Computed values

* silicon doped with 1×10¹³ cm⁻³ of gallium at a strain of +0.45%: VASP (PBEsol) dopant binding energy E_B 41.0 meV, impurity freeze-out temperature 48.0 K
* GaP doped with Mg to 1×10¹³ cm⁻³ at a strain of +0.6%: VASP (r2SCAN) dopant binding energy E_B 44.4 meV, ⟨r²⟩^(1/2) 2.50 nm